Calculated properties

the polar Pca2₁ phase of HfO₂ with 6.25 cat.% Lu and compensating vacancies on 1.56% of O sites (clamped to the polar phase's (111) plane at 0% biaxial strain, in its own lowest orientation, one quasi-random Hf30Lu2O63 cell) was studied in LDA (remark: not checked against measurements), where its relative energy with respect to the ferroelectric Pca2_1 film equals 0.0 meV per formula unit.
polar orthorhombic (Pca21) Hf0.5Zr0.5O2 with Ce on 12.5% of the cation sites (clamped to the polar phase's (001) plane at 0% biaxial strain, in its own lowest orientation, one quasi-random Hf14Zr14Ce4O64 cell) was studied in LDA (remark: not checked against measurements), where its relative energy with respect to the ferroelectric Pca2_1 film equals 0.0 meV per formula unit.
Within r²SCAN, Hf₀.₅Zr₀.₅O₂ in space group Pca2₁ (No. 29) (clamped to the polar phase's (011) plane at -3% biaxial strain, in its own lowest orientation, one quasi-random Hf16Zr16O64 cell) (remark: not checked against measurements) is found to have a relative energy with respect to the ferroelectric Pca2_1 film of 0.0 meV per formula unit.
Within GGA-PBEsol, O-deficient, Ga-doped monoclinic ZrO₂ (P21/c), 6.25% of cation sites holding Ga and 1.56% of O sites empty for charge neutrality (clamped to the polar phase's (001) plane at +2% biaxial strain, in its own lowest orientation, one quasi-random Zr30Ga2O63 cell) (remark: not checked against measurements) is found to have a relative energy with respect to the ferroelectric Pca2_1 film of -74.1 meV per formula unit.
Pca2₁ HfO₂:N (3.12% anion-site substitution, 1.56% of O sites vacant for charge compensation) (clamped to the polar phase's (111) plane at +2% biaxial strain, in its own lowest orientation, Hf32O61N2 cell) was studied in HSE06 on r2SCAN+rVV10 geometries (remark: not checked against measurements), where its relative energy with respect to the ferroelectric Pca2_1 film equals 0.0 meV per formula unit.
Within r2SCAN+rVV10, La-doped tetragonal (P42/nmc) ZrO₂ with La on 6.25% of cation sites and compensating vacancies on 1.56% of O sites (clamped to the polar phase's (001) plane at -2% biaxial strain, in its own lowest orientation, one quasi-random Zr30La2O63 cell) (remark: this method missed its lab check) is found to have a relative energy with respect to the ferroelectric Pca2_1 film of -5.1 meV per formula unit.
Within r2SCAN+rVV10, polar orthorhombic (Pca21) Hf0.5Zr0.5O2 with Be on 3.12% of the cation sites and compensating vacancies on 1.56% of the O sites (clamped to the polar phase's (111) plane at +2% biaxial strain, in its own lowest orientation, one quasi-random Zr16Hf15BeO63 cell) (remark: not checked against measurements) is found to have a relative energy with respect to the ferroelectric Pca2_1 film of 0.0 meV per formula unit.
Within LDA, N:ZrO₂ (antipolar Pbca, N on 3.12% of anion sites, compensating V_O on 1.56% of O sites) (clamped to the polar phase's (111) plane at 0% biaxial strain, in its own lowest orientation, Zr32O61N2 cell) (remark: not checked against measurements) is found to have a relative energy with respect to the ferroelectric Pca2_1 film of -9.6 meV per formula unit.
Within GGA-PBEsol, tetragonal (P42/nmc) HfO2 with Al on 12.5% of the cation sites and compensating vacancies on 3.12% of the O sites (clamped to the polar phase's (001) plane at 0% biaxial strain, in its own lowest orientation, one quasi-random Hf28Al4O62 cell) (remark: the same calculation in r2SCAN+rVV10 missed its lab check; a more distorted form of the stress-free polar phase is lower; the tetragonal cell is distorted, and is tetragonal only on average) is found to have a relative energy with respect to the ferroelectric Pca2_1 film of -40.1 meV per formula unit.
polar orthorhombic (Pca21) HfO2 with Al on 6.25% of the cation sites and Ta on 6.25% of the cation sites (clamped to the polar phase's (001) plane at -2% biaxial strain, in its own lowest orientation, one quasi-random Hf28Al2Ta2O64 cell) was studied in HSE06 on r2SCAN+rVV10 geometries (remark: not checked against measurements), where its relative energy with respect to the ferroelectric Pca2_1 film equals -26.3 meV per formula unit.
polar o-phase (Pca21) HfO₂ containing uncompensated O vacancies at a site concentration of 3.12% (clamped to the polar phase's (001) plane at -2% biaxial strain, in its own lowest orientation, Hf32O62 cell) was studied in HSE06 on r2SCAN+rVV10 geometries (remark: not checked against measurements), where its relative energy with respect to the ferroelectric Pca2_1 film equals -31.6 meV per formula unit.
Within HSE06 on r2SCAN+rVV10 geometries, antipolar orthorhombic (Pbca) HfO2 with Sn on 6.25% of the cation sites (clamped to the polar phase's (001) plane at 0% biaxial strain, in its own lowest orientation, one quasi-random Hf30Sn2O64 cell) (remark: not checked against measurements) is found to have a relative energy with respect to the ferroelectric Pca2_1 film of -8.1 meV per formula unit.